Relaxed structures from a DFT study of Na on Al's site at the threading screw (c-type) dislocation in AlN (P63mc)

They can include metastable forms and reference structures, such as a clean host or a free molecule. Learned potentials proposed many of the starting structures, and made any amorphous part.

The host after the guest has left (336 Al and 336 N atoms), relaxed in r2SCAN:
672
Lattice="17.0646 -18.8737 2.4891 20.2065 18.8737 -2.4891 0 0 9.9566" pbc="T T T"
N 26.642 11.672 -1.417
N 17.358 11.702 -1.321
N 15.795 14.412 -1.32
N 20.448 11.703 -1.199
N 23.547 11.695 -1.233
N 18.889 14.42 -1.096
N 22 14.405 -1.052
Al 14.227 9.898 -1.006
Al 26.668 9.869 -0.872
Al 15.791 7.229 -0.808
Al 17.338 9.904 -0.755
Al 15.778 12.588 -0.825
N 20.439 17.112 -0.815
Al 25.097 7.195 -0.734
Al 23.552 9.89 -0.684
Al 25.117 12.573 -0.676
Al 18.883 7.202 -0.631
Al 21.988 7.202 -0.604
Al 20.441 9.898 -0.644
Al 18.888 12.598 -0.617
Al 22.002 12.587 -0.573
Al 17.329 4.508 -0.537
Al 23.526 4.514 -0.487
Al 17.317 15.299 -0.512
Al 20.424 4.508 -0.441
Al 20.445 15.281 -0.398
Al 18.874 1.811 -0.206
Al 21.953 1.816 -0.185
N 4.92 4.512 -0.115
Al 1.813 0.88 0.072
Al 4.904 0.88 0.081
Al 32.836 0.858 0.125
Al 35.982 0.867 0.104
N 32.815 4.462 0.148
N 7.982 4.621 0.097
Al 14.116 -0.929 0.21
Al 23.512 -0.872 0.162
Al 7.942 0.926 0.248
N 9.332 2.079 0.175
Al 26.579 -0.915 0.351
N 9.597 7.215 0.412
Al 15.77 -3.587 0.503
Al 6.458 3.598 0.477
N 11.068 -4.515 0.601
Al 25.109 -3.571 0.559
N 29.689 4.424 0.646
N 11.155 4.51 0.597
N 11.155 9.898 0.562
N 29.784 -4.505 0.705
Al 11.057 1.495 0.678
Al 12.667 -3.541 0.827
Al 31.308 3.45 0.8
Al 7.98 6.355 0.812
N 12.705 7.209 0.774
Al 26.621 -6.313 0.921
Al 9.447 3.775 0.886
N 28.185 7.163 0.876
N 14.257 9.9 0.895
Al 28.132 -3.636 0.966
N 12.864 1.962 1.047
N 26.634 9.863 1.028
N 7.978 -4.497 1.054
N 14.272 4.556 1.112
N 15.808 7.213 1.093
N 17.355 9.905 1.145
N 15.813 12.603 1.073
Al 11.131 -6.3 1.176
N 9.562 -1.748 1.22
N 26.593 4.488 1.158
Al 29.779 6.233 1.246
Al 11.114 6.309 1.178
N 25.069 7.187 1.163
N 23.536 9.895 1.217
N 25.093 12.588 1.227
Al 9.57 -9.009 1.312
Al 29.732 -6.29 1.294
N 4.9 -4.481 1.344
N 18.888 7.189 1.27
N 21.978 7.191 1.297
Al 12.67 9.002 1.334
N 20.442 9.9 1.257
N 18.902 12.613 1.282
N 21.997 12.602 1.327
N 31.223 -1.738 1.419
N 17.33 4.476 1.363
N 23.51 4.486 1.414
N 17.352 15.325 1.384
Al 8.017 -6.312 1.549
Al 9.566 -3.629 1.509
N 6.43 -1.781 1.524
N 27.977 1.774 1.534
N 20.419 4.48 1.46
Al 28.222 8.959 1.462
Al 14.23 11.686 1.488
N 20.454 15.305 1.5
N 34.372 -1.726 1.597
N 15.755 1.746 1.598
N 24.984 1.782 1.637
Al 12.695 3.681 1.569
Al 14.229 6.346 1.59
Al 15.783 9.008 1.636
Al 31.253 -3.643 1.664
N 3.348 -1.772 1.659
N 18.858 1.77 1.695
N 21.946 1.776 1.718
Al 28.165 3.638 1.667
Al 26.644 6.299 1.653
Al 25.098 8.982 1.726
Al 26.653 11.64 1.664
Al 17.323 6.299 1.831
Al 18.885 8.994 1.813
Al 21.991 8.994 1.846
Al 17.338 11.691 1.757
Al 23.552 11.682 1.845
Al 15.786 14.369 1.764
Al 6.469 -3.616 1.912
Al 15.76 3.605 1.932
Al 20.429 6.298 1.933
Al 23.535 6.302 1.884
Al 20.442 11.691 1.877
N 17.302 -0.934 2.01
N 20.433 -0.924 2.013
Al 29.298 0.502 1.962
N 1.805 0.923 1.971
N 4.906 0.927 1.986
N 35.954 0.931 1.999
Al 25.07 3.616 2.005
Al 18.888 14.389 1.976
Al 22.002 14.378 2.024
Al 3.356 -3.603 2.07
N 14.092 -0.982 2.131
N 23.568 -0.92 2.075
N 7.946 0.935 2.112
N 32.743 1.041 2.058
Al 18.865 3.602 2.099
Al 21.968 3.606 2.123
Al 7.885 -0.892 2.22
Al 32.82 -0.837 2.242
Al 10.676 -0.732 2.2
Al 14.124 0.942 2.202
N 18.876 -14.374 2.313
N 18.878 -3.612 2.277
N 22.003 -3.604 2.307
Al 4.894 -0.914 2.328
N 26.722 -0.91 2.262
Al 20.453 17.067 2.267
N 15.75 -14.38 2.384
N 15.754 -3.625 2.398
Al 1.796 -0.911 2.361
Al 35.948 -0.907 2.356
Al 17.301 0.907 2.357
Al 20.405 0.91 2.402
Al 23.483 0.919 2.42
Al 26.454 0.912 2.356
N 10.966 0.985 2.433
N 6.476 3.621 2.382
N 17.318 -11.69 2.497
N 20.432 -11.673 2.479
N 18.878 -8.987 2.519
N 17.321 -6.303 2.497
N 20.438 -6.289 2.453
N 25.135 -3.596 2.467
N 30.186 -1.161 2.462
N 23.528 -11.635 2.609
N 15.765 -9.011 2.624
N 21.988 -8.966 2.562
N 23.559 -6.282 2.56
N 14.194 -11.697 2.667
N 14.208 -6.351 2.69
N 12.639 -3.693 2.733
Al 15.742 -1.774 2.74
Al 18.875 -1.783 2.686
Al 22.001 -1.777 2.718
Al 3.36 1.782 2.66
Al 34.404 1.793 2.727
N 31.268 3.634 2.72
N 9.552 3.695 2.744
N 8.026 6.33 2.712
Al 17.325 -15.297 2.845
Al 20.428 -15.294 2.841
N 25.108 -8.975 2.751
N 26.669 -6.292 2.824
Al 6.438 1.785 2.769
N 12.638 -9.011 2.874
Al 20.442 -4.471 2.933
N 28.25 -3.644 2.881
Al 25.145 -1.768 2.858
Al 14.219 -15.313 2.982
Al 18.882 -12.595 3.019
N 11.068 -11.71 2.97
Al 17.333 -4.482 2.977
Al 23.558 -4.461 3.028
Al 9.493 1.848 3.043
Al 4.913 4.489 2.96
Al 15.777 -12.603 3.108
Al 21.976 -12.58 3.076
Al 17.338 -9.901 3.136
Al 20.435 -9.88 3.108
Al 18.889 -7.182 3.076
Al 21.989 -7.163 3.112
N 11.084 -6.317 3.077
Al 28.405 -1.834 3.114
N 11.156 6.282 3.079
N 29.737 6.287 3.15
Al 23.522 -9.857 3.232
N 9.532 -9.009 3.21
Al 15.793 -7.214 3.192
N 29.784 -6.287 3.197
Al 14.245 -4.549 3.18
Al 7.978 4.526 3.228
Al 32.878 4.503 3.187
N 12.706 8.978 3.235
Al 12.664 -12.618 3.34
Al 14.228 -9.907 3.309
Al 25.086 -7.173 3.3
Al 26.645 -4.479 3.311
Al 12.729 -1.969 3.322
Al 31.344 1.884 3.258
N 7.958 -6.343 3.45
N 9.426 -3.736 3.379
N 28.19 8.973 3.363
N 14.268 11.673 3.387
Al 26.633 -9.869 3.489
Al 12.679 -7.218 3.471
N 31.339 -3.584 3.537
N 12.665 3.521 3.468
N 28.095 3.731 3.518
N 14.244 6.275 3.485
Al 9.564 7.2 3.482
N 15.806 8.979 3.535
Al 11.12 -9.922 3.607
Al 28.189 -7.183 3.611
N 26.602 6.321 3.553
N 25.076 8.99 3.626
Al 11.122 9.896 3.642
N 26.635 11.66 3.566
Al 11.103 -4.527 3.665
N 29.604 1.139 3.68
Al 11.071 4.5 3.694
Al 29.757 4.517 3.736
N 17.34 6.271 3.73
N 18.9 8.979 3.713
N 21.99 8.988 3.747
N 17.367 11.678 3.656
N 23.547 11.697 3.746
N 15.843 14.356 3.653
Al 9.567 -7.226 3.832
Al 29.742 -4.521 3.813
N 6.431 -3.584 3.822
N 10.967 -1.385 3.799
N 15.778 3.561 3.823
N 20.433 6.278 3.832
N 23.522 6.285 3.784
N 20.453 11.694 3.778
N 25.06 3.59 3.908
Al 12.658 7.195 3.864
Al 28.215 7.187 3.948
N 18.913 14.397 3.876
N 22.01 14.403 3.926
N 3.342 -3.576 3.97
N 18.874 3.574 3.997
N 21.968 3.579 4.021
Al 14.224 9.885 3.975
N 7.909 -0.875 4.067
N 32.879 -0.795 4.116
N 14.117 0.861 4.117
Al 26.661 9.866 4.11
Al 7.969 -4.606 4.169
Al 9.29 -2.066 4.202
Al 31.288 -1.812 4.225
N 4.886 -0.881 4.228
N 17.299 0.874 4.249
N 26.511 0.883 4.201
Al 27.974 1.988 4.19
Al 14.19 4.489 4.165
Al 15.769 7.193 4.17
Al 25.085 7.213 4.248
Al 17.335 9.883 4.224
Al 15.792 12.56 4.159
N 20.467 17.101 4.167
N 1.801 -0.88 4.26
N 35.97 -0.875 4.253
N 20.413 0.882 4.299
N 23.502 0.889 4.316
Al 12.454 1.765 4.279
Al 26.609 4.58 4.272
Al 18.875 7.192 4.347
Al 20.44 9.891 4.335
Al 23.548 9.895 4.296
Al 25.118 12.576 4.303
Al 4.902 -4.509 4.421
Al 17.303 4.495 4.439
Al 21.983 7.199 4.376
Al 18.895 12.582 4.36
Al 22.004 12.585 4.406
Al 20.419 4.502 4.537
Al 23.525 4.51 4.49
Al 17.348 15.259 4.465
N 15.809 -1.829 4.636
N 18.901 -1.81 4.586
N 22.028 -1.802 4.618
N 3.396 1.811 4.56
Al 15.699 1.801 4.616
N 34.494 1.844 4.614
Al 20.456 15.273 4.582
N 17.319 -15.258 4.744
N 20.433 -15.261 4.742
Al 3.351 -1.811 4.744
Al 6.436 -1.815 4.659
Al 34.385 -1.792 4.676
N 6.528 1.809 4.67
N 20.458 -4.49 4.834
N 25.198 -1.793 4.753
Al 18.849 1.807 4.765
Al 21.958 1.815 4.801
Al 25.048 1.831 4.761
N 14.203 -15.242 4.875
N 18.885 -12.575 4.919
N 17.34 -4.508 4.877
N 23.592 -4.479 4.934
N 9.709 1.856 4.902
N 4.948 4.503 4.863
N 15.768 -12.573 5.007
N 21.993 -12.565 4.978
N 17.336 -9.895 5.035
N 20.445 -9.876 5.009
N 18.895 -7.19 4.977
N 22.01 -7.173 5.014
Al 1.84 0.884 5.047
N 23.552 -9.863 5.131
N 15.794 -7.233 5.091
N 14.271 -4.623 5.076
N 28.54 -1.708 5.105
Al 17.351 -0.886 5.08
Al 20.454 -0.883 5.087
Al 23.585 -0.875 5.137
Al 4.946 0.878 5.07
Al 36.029 0.89 5.062
N 31.601 2.086 5.081
N 8.062 4.518 5.119
N 32.92 4.619 5.085
Al 17.322 -17.088 5.15
N 12.647 -12.559 5.229
N 14.212 -9.889 5.208
N 25.126 -7.179 5.198
N 26.72 -4.474 5.206
N 12.915 -2.084 5.156
Al 14.306 -0.933 5.235
Al 26.785 -0.858 5.245
Al 8.137 0.92 5.177
Al 33.013 0.909 5.199
Al 18.881 -14.393 5.39
N 26.669 -9.881 5.388
N 12.652 -7.218 5.374
Al 18.899 -3.578 5.356
Al 22.011 -3.57 5.384
N 9.611 7.201 5.38
Al 15.779 -14.392 5.466
N 11.092 -9.903 5.508
N 28.236 -7.195 5.508
Al 20.445 -6.27 5.531
Al 15.797 -3.602 5.464
Al 29.914 1.433 5.538
Al 6.484 3.581 5.471
N 11.156 9.889 5.54
Al 17.338 -11.696 5.575
Al 20.433 -11.682 5.557
Al 18.89 -8.983 5.596
Al 21.985 -8.964 5.641
Al 17.346 -6.289 5.57
Al 23.551 -6.26 5.64
N 11.091 -4.515 5.565
Al 25.126 -3.555 5.562
N 11.178 4.505 5.588
N 29.737 4.509 5.626
Al 14.232 -11.691 5.736
Al 23.519 -11.661 5.695
Al 15.798 -9.011 5.702
N 9.539 -7.215 5.733
N 29.822 -4.518 5.693
Al 11.185 -1.508 5.653
Al 25.088 -8.969 5.828
Al 14.271 -6.358 5.782
Al 9.582 3.528 5.807
Al 31.443 3.786 5.835
Al 8.021 6.298 5.783
N 12.702 7.196 5.76
Al 26.653 -6.267 5.891
Al 12.801 -3.782 5.862
Al 28.238 -3.544 5.925
N 28.184 7.193 5.851
N 14.257 9.89 5.874
Al 12.679 -9.009 5.951
N 9.376 -1.97 6.016
N 28.143 1.888 6.048
N 14.261 4.488 6.048
N 26.642 9.89 6.01
Al 11.124 -11.696 6.053
Al 11.131 -6.315 6.14
N 7.967 -4.562 6.074
N 31.429 -1.857 6.113
N 15.802 7.194 6.066
N 25.075 7.201 6.147
N 17.357 9.891 6.123
N 15.824 12.575 6.057
N 12.679 1.736 6.215
N 26.608 4.526 6.167
Al 11.112 6.288 6.168
Al 29.773 6.284 6.241
N 18.89 7.186 6.247
N 20.446 9.897 6.236
N 23.539 9.902 6.196
N 25.103 12.602 6.203
Al 9.574 -9.007 6.287
Al 29.741 -6.294 6.288
N 4.902 -4.476 6.322
N 17.333 4.48 6.341
N 21.983 7.19 6.276
Al 12.671 8.993 6.313
N 18.909 12.602 6.261
N 22.002 12.604 6.307
N 20.43 4.479 6.438
N 23.527 4.479 6.39
Al 28.225 8.982 6.442
N 17.368 15.292 6.365
Al 9.545 -3.69 6.536
N 15.808 1.775 6.52
Al 12.675 3.618 6.502
Al 14.224 6.302 6.544
Al 14.229 11.679 6.465
N 20.459 15.3 6.481
Al 8.012 -6.352 6.551
Al 31.328 -3.643 6.594
N 3.37 -1.771 6.645
N 6.481 -1.753 6.556
N 34.423 -1.781 6.578
Al 29.912 -1.019 6.623
Al 28.18 3.609 6.592
Al 26.653 6.322 6.648
Al 15.78 8.995 6.61
Al 26.675 11.677 6.643
N 18.883 1.774 6.665
N 21.985 1.777 6.698
N 25.113 1.768 6.651
Al 25.105 8.997 6.706
Al 17.345 11.677 6.736
Al 15.796 14.344 6.734
Al 17.325 6.299 6.808
Al 18.889 8.99 6.791
Al 21.996 8.995 6.824
Al 23.561 11.69 6.823
Al 6.477 -3.611 6.892
N 1.852 0.921 6.947
Al 15.768 3.61 6.909
Al 20.434 6.298 6.91
Al 23.543 6.3 6.859
Al 20.449 11.688 6.855
N 17.36 -17.054 7.044
N 17.346 -0.932 6.987
N 20.454 -0.922 6.988
N 23.582 -0.923 7.033
N 4.958 0.928 6.965
N 36.06 0.923 6.961
Al 25.095 3.614 6.99
Al 18.896 14.378 6.957
Al 22.012 14.381 7.003
Al 3.364 -3.602 7.053
N 14.3 -0.947 7.101
N 30.317 0.731 7.113
N 33.112 0.87 7.055
N 8.16 0.974 7.097
Al 18.875 3.604 7.072
Al 21.982 3.607 7.102
Al 8.114 -0.95 7.165
N 26.782 -0.955 7.162
Al 32.851 -0.962 7.24
Al 11.574 0.707 7.19
Al 14.358 0.881 7.213
Al 20.449 17.068 7.237
N 18.895 -14.371 7.291
N 18.892 -3.611 7.257
N 22.011 -3.604 7.284
Al 1.817 -0.911 7.34
Al 4.934 -0.912 7.311
Al 35.972 -0.914 7.32
Al 17.344 0.91 7.33
Al 26.73 0.946 7.291
N 15.785 -14.36 7.366
N 20.445 -6.291 7.432
N 15.777 -3.626 7.371
N 11.272 -1.011 7.417
Al 20.434 0.912 7.375
Al 23.546 0.917 7.38
N 6.5 3.618 7.367
N 17.333 -11.681 7.476
N 20.445 -11.677 7.458
N 18.887 -8.987 7.497
N 21.997 -8.976 7.541
N 17.332 -6.304 7.472
N 23.56 -6.286 7.539
N 25.133 -3.598 7.457
N 23.552 -11.668 7.592
N 14.226 -11.648 7.638
N 15.778 -8.996 7.603
Al 3.396 1.782 7.636
N 25.109 -8.989 7.725
N 14.225 -6.334 7.683
N 12.696 -3.706 7.722
Al 18.899 -1.781 7.668
Al 22.011 -1.773 7.693
Al 6.514 1.767 7.704
Al 31.638 1.835 7.735
Al 34.557 1.772 7.734
N 9.61 3.681 7.713
N 31.352 3.67 7.692
N 8.039 6.34 7.674
Al 17.347 -15.291 7.825
Al 20.447 -15.294 7.819
N 26.663 -6.322 7.781
N 28.226 -3.687 7.8
Al 15.813 -1.79 7.761
Al 25.144 -1.743 7.803
Al 14.248 -15.274 7.946
N 12.645 -8.993 7.853
Al 20.449 -4.473 7.912
Al 4.926 4.483 7.942
Al 18.892 -12.593 7.997
N 11.084 -11.676 7.96
N 11.088 -6.289 8.042
Al 17.346 -4.486 7.952
Al 23.556 -4.464 8.015
Al 12.756 -1.861 8.029
Al 15.791 -12.585 8.082
Al 21.989 -12.591 8.058
Al 17.345 -9.894 8.115
Al 20.44 -9.884 8.087
Al 18.895 -7.183 8.055
Al 21.992 -7.171 8.092
N 29.725 6.232 8.143
N 11.16 6.305 8.069
Al 23.532 -9.879 8.208
N 9.536 -8.983 8.189
Al 15.805 -7.204 8.179
N 29.779 -6.3 8.184
Al 14.273 -4.531 8.207
Al 8.007 4.54 8.158
Al 32.917 4.502 8.213
N 12.711 8.991 8.212
Al 12.712 -12.533 8.329
Al 14.243 -9.878 8.29
Al 25.084 -7.19 8.273
Al 26.635 -4.521 8.276
Al 9.523 1.959 8.299
N 28.192 8.96 8.343
Al 12.683 -7.202 8.445
N 7.997 -6.282 8.447
N 9.576 -3.534 8.434
Al 28.119 -1.954 8.415
N 29.809 -1.312 8.434
N 12.816 3.723 8.371
N 14.284 6.331 8.445
N 14.264 11.687 8.364
Al 26.634 -9.883 8.465
N 31.379 -3.643 8.503
N 28.111 3.491 8.513
N 26.622 6.277 8.543
Al 9.566 7.204 8.466
N 15.814 9.003 8.51
Al 11.123 -9.894 8.59
Al 28.183 -7.191 8.591
N 25.085 8.983 8.604
Al 11.121 9.891 8.62
Al 11.173 -4.508 8.663
Al 29.759 4.42 8.705
Al 11.142 4.518 8.655
N 17.35 6.283 8.711
N 18.9 8.99 8.692
N 21.991 8.991 8.724
Al 9.583 -7.201 8.824
Al 29.738 -4.512 8.759
N 6.46 -3.568 8.783
N 11.279 1.363 8.785
N 15.806 3.576 8.819
N 20.437 6.284 8.81
N 23.525 6.284 8.758
Al 12.676 7.212 8.83
Al 29.91 0.482 8.925
N 25.045 3.582 8.883
Al 28.221 7.166 8.936
N 3.357 -3.575 8.951
N 18.887 3.577 8.972
N 21.969 3.583 9.001
Al 8.047 -4.496 9.128
N 8.12 -0.87 9.08
N 14.333 0.862 9.06
Al 9.785 -1.774 9.237
N 32.785 -0.958 9.161
N 1.807 -0.883 9.24
N 4.935 -0.88 9.205
N 35.952 -0.885 9.222
N 26.499 0.848 9.208
N 17.348 0.874 9.229
Al 12.953 2.054 9.192
Al 26.64 4.5 9.221
Al 14.27 4.597 9.165
N 20.416 0.879 9.273
N 23.474 0.877 9.27
Al 4.93 -4.496 9.397
Al 31.2 -1.955 9.395
N 3.362 1.811 9.535
Al 6.537 -1.807 9.576
N 18.864 -1.81 9.569
N 21.977 -1.807 9.594
Al 34.378 -1.821 9.648
N 31.285 1.712 9.633
N 6.445 1.825 9.6
Al 28.002 1.799 9.605
N 34.417 1.79 9.632
N 17.34 -15.26 9.728
N 20.45 -15.261 9.72
Al 3.377 -1.808 9.713
N 15.727 -1.815 9.664
N 25.054 -1.805 9.706
Al 15.801 1.807 9.658
Al 25.012 1.821 9.692
N 20.44 -4.493 9.813
N 14.228 -15.262 9.854
N 18.887 -12.572 9.898
N 17.313 -4.501 9.856
N 23.563 -4.494 9.915
N 12.548 -1.867 9.887
N 15.771 -12.57 9.983
N 21.997 -12.571 9.958
N 17.328 -9.886 10.016
N 20.441 -9.877 9.988
N 18.882 -7.187 9.957
N 21.998 -7.179 9.992
Al 17.376 -17.092 10.132
N 23.545 -9.871 10.106
N 15.768 -7.203 10.077
N 14.191 -4.526 10.098
Al 17.308 -0.884 10.07
Al 20.42 -0.883 10.067
N 12.665 -12.563 10.231
N 14.209 -9.884 10.19
N 25.103 -7.211 10.174
N 26.65 -4.586 10.172
N 27.952 -2.014 10.185
N 12.636 -7.212 10.344
Al 18.88 -3.579 10.334
Al 15.793 -14.389 10.438
Al 18.894 -14.39 10.369
N 26.666 -9.883 10.367
Al 21.992 -3.573 10.362
Al 20.435 -11.683 10.535
N 11.085 -9.913 10.489
N 28.225 -7.205 10.492
Al 20.436 -6.271 10.509
Al 17.338 -11.691 10.553
Al 18.886 -8.981 10.575
Al 21.982 -8.967 10.617
Al 17.333 -6.282 10.554
Al 23.541 -6.27 10.614
Al 14.241 -11.684 10.726
Al 23.523 -11.665 10.665
Al 15.788 -8.993 10.683
N 9.54 -7.21 10.721
Al 25.078 -8.984 10.806
Al 14.228 -6.306 10.755
Al 12.672 -9.004 10.93
Al 11.115 -11.716 11.031
N 17.32 -17.069 12.034
